DFT results

crystal; symmetry; case; functional; substitution energy E_sub [eV]
NbB2; P-3m1; Ge substituting for Nb, 1 in 18; r2SCAN+D3(BJ); 5.63